DFT results

Formula, Space group, Case, Functional, Remark, Result
CoPt2Ni3, #47, under an applied pressure of 4 GPa, r2SCAN, -, 589 nm reflectivity 68.42 %; refractive index n (λ = 589 nm) 2.572; extinction coefficient at 589 nm 4.452; refractive index n (λ = 193 nm) 1.267; extinction coefficient at 193 nm 1.632
BaSrLaBiO6, #8, -, LDA, doubtful: it includes the strain energy of another functional's geometry, enthalpy of formation -2.68 eV/atom
Pb3H4Br2, P-3m1, -, LDA, -, lowest optical phonon frequency at Γ (imaginary shown as negative) -284.0 1/cm
Nb15Co, #65, -, PBEsol, -, "calculated density 8.857 g cm⁻³; average nearest-neighbor distance 2.755 Å; lattice constant a 6.477 Å; b 9.305 Å; lattice parameter c 9.036 Å; ⟨dNN⟩ (Nb site, 8-fold coordination) 2.810 Å"
ZrNb, #25, -, PBEsol, -, density of states within about 0.2 eV of the Fermi energy 1.677 states/eV per atom
Hf2VIn, #123, (001) in-plane biaxial strain of +1%, LDA, -, density of states within about 0.2 eV of the Fermi energy 1.133 states/eV per atom; mean Fermi speed 2.653 10⁵ m/s
TiBiO3, #221, -, HSE06, -, density of states within about 0.2 eV of the Fermi energy 0.416 states/eV per atom
A15 Nb3Ge, -, (111) in-plane biaxial strain of -0.5%, MS2, "doubtful: the cells may differ in a second way, such as a distortion that only some of them made, so their differences needn't come from the stated change", density of states within about 0.2 eV of the Fermi energy 1.326 states/eV per atom
CH4N2O, P21212, at 0.5 GPa, M06-SX, -, theoretical E_gap 7.58 eV
TiN, #187, lattice fixed to that of MoN, HSE06, -, density of states within about 0.2 eV of the Fermi energy 0.092 states/eV per atom; degree of spin polarisation around EF -18.76 %; largest atomic spin magnetic moment 0.791 μ_B
MgInCl5, #71, -, PBEsol, -, enthalpy of formation -1.31 eV/atom
CI5NS2, #2, -, r²SCAN+D3(BJ), -, enthalpy of formation 0.01 eV/atom
SbB3P3As, #8, -, LAK, -, density of states within about 0.2 eV of the Fermi energy 0.139 states/eV per atom
NbN, #63, -, PBEsol, -, density of states within about 0.4 eV of the Fermi energy 0.309 states/eV per atom
InGaSe2, #227, -, HSE06, -, density of states within about 0.4 eV of the Fermi energy 0.236 states/eV per atom
MnAgCuAl, #216, (001) in-plane biaxial strain of -1%, MACE-MPA-0 (machine-learned potential), -, energy relative to the unstrained structure 0.321 meV per atom; average of the two in-plane principal stresses (tension taken as positive) -0.313 GPa